Computed values

InGa6P3As4 in R3m, +1% biaxial strain in the (0001) plane by DFT-r2SCAN => calculated minimum direct band gap 0.977 eV
MgGa2SSe3 in P1, +2% axial strain along [001] at fixed cross-section by r2SCANh => calculated minimum direct band gap 3.059 eV
C2Cl4N3P in Cmcm by LC-ωPBE => calculated minimum direct band gap 10.96 eV
PdSBr in C2/m by evGW0@r2SCAN => calculated minimum direct band gap 2.168 eV